First-principles data

r2SCAN+D3(BJ) predicts that silane in C2/c has a median photon energy of the optical transitions of 9.073 eV.

HSE06+BSE gives Bi$_2$Ca$_2$KCs in P4mm a median photon energy of the optical transitions of 2.830 eV.

TM predicts that selenium in P$\bar{1}$ (1 GPa) has a median photon energy of the optical transitions of 3.139 eV.

DFT-PBEsol predicts that CdSnO3 in R-3c (+2% biaxial strain in the (0001) plane, other dimensions held) has a median photon energy of the optical transitions of 6.212 eV, an elastic strain energy of 12.76 meV atom⁻¹ and an average in-plane stress (σ$_{xx}$ + σ$_{yy}$)/2 (tensile > 0) of 8.253 GPa.

evGW0@r2SCAN gives Au$_2$SrGeS$_4$ in I222 a median photon energy of the optical transitions of 6.330 eV.

DFT-PBEsol predicts that Hg2Mg2S3Te in Cm has a median photon energy of the optical transitions of 3.773 eV.

DFT (LDA) gives TlSnAgS$_3$ in Cmcm ((001) biaxial strain, ε = +1.6%) a median photon energy of the optical transitions of 2.997 eV.

DFT-PBEsol gives Zn$_7$HgS$_7$Se in P3m1 a median photon energy of the optical transitions of 5.563 eV.

DFT-r2SCAN predicts that Hf4ZrTiN4O6 in Cm (at 4 GPa) has a median photon energy of the optical transitions of 7.323 eV.

DFT-r2SCAN gives PbGe$_2$Si$_5$ in Pmm2 (2 GPa) a median photon energy of the optical transitions of 3.715 eV.

G0W0+BSE gives AlInIr$_2$Ti$_2$Mg$_2$ in P$\bar{4}$m2 ((001) biaxial strain, ε = -1%) a median photon energy of the optical transitions of 2.713 eV.

MN15-L predicts that Y2ScInO6 in R-3 has a median photon energy of the optical transitions of 9.339 eV.

DFT-PBEsol predicts that Sr3In2O6 in I4/mmm has a median photon energy of the optical transitions of 7.128 eV.

rev-vdW-DF2 gives carbon monoxide in Pnma (0.5 GPa) a median photon energy of the optical transitions of 10.06 eV.

HSE06+BSE predicts that Ti$_2$BiKO$_6$ in R3 has a median photon energy of the optical transitions of 6.385 eV.

DFT-r2SCAN gives chalcopyrite CuAlS2 in I-42d (-1% biaxial strain in the (110) plane) a median photon energy of the optical transitions of 6.874 eV, an elastic strain energy of 2.013 meV atom⁻¹ and an average in-plane stress (σ$_{xx}$ + σ$_{yy}$)/2 (tensile > 0) of -1.638 GPa.